First-principles data

formula  space group  system  functional  result
SrCuFeO3  Amm2  (010) surface, 5.9 Å film  DFT-PBEsol  E$_{vac}$ − E$_{F}$ 3.76 eV
Zn$_{3}$InAlO$_{6}$  R3m  thallium on the zinc site (Tl$_{Zn}$) (site 1 of 3), 1 in 12  DFT-PBEsol  substitutional energy 2.58 eV
WMoTe4  P-3m1  -  DFT-PBE  calculated largest gap near E$_{F}$ 0.691 eV; calculated ε(lowest unoccupied) − ε(highest occupied) 0.691 eV
icosahedral boron arsenide (B$_{6}$As)  -  -  DFT-PBEsol  average high-frequency dielectric constant 7.751; static refractive index n(0) averaged over directions 2.784; double refraction (n$_{e}$ − n$_{o}$) 0.041